[SCAN] Mn2RuInN (manganese ruthenium indium nitride) [#123] (remark: doubtful): volume per atom = 13.3 Å^3/atom
[DFT (r2SCAN)] intermetallic VMnAl2 [#123] (remark: doubtful): bulk modulus B = 126 GPa
[r2SCAN-L] CaGe4O9 [#5]: calculated Eg = 3.47 eV
[DFT (PBEsol)] Cd3S2Se4Zn3 [#8]: ΔHf = -0.63 eV/atom